[r2SCAN] Hg1 Se1 Te4 Zn4 (Cm, no. 8): hole mass (harmonic mean over directions) = 0.410 m_e
[PET-OMat-S (machine-learned potential)] Ba1 Cd1 La1 Sr1 Te4 (P2/m, no. 10) (remark: without LO-TO splitting): top optical phonon = 131 cm-1
[rev-vdW-DF2] SiI3At (Pmn21), at 2 GPa: mean electron mass = 0.60 m_e
[LDA] Ga1 S1 Te1 Tl1 (P3m1, no. 156), under biaxial strain of +1% in the (0001) plane: calculated band gap = 0.0 eV
[SevenNet-0 (machine-learned potential)] Rh-Ag compound Rh8Ag (I4/mmm, no. 139) (remark: doubtful: it relaxed to a cell whose proportions differ from the given one's by over 8%): volume = 15 Å³/atom
[DD-r²SCANH] ScNaV2O7 (scandium sodium vanadium oxide) (C2, no. 5): calculated smallest direct gap = 5.795 eV
[PBEsol] NbCo2NiSi5 (niobium cobalt nickel silicide) (P3m1, no. 156), +1% [1-100] uniaxial strain: volume = 13 Å³/atom
[PBEsol] W-Ru-Co compound WRu2Co (Pmm2, no. 25): lowest optical phonon at the zone centre (negative if imaginary) = 113.6 cm⁻¹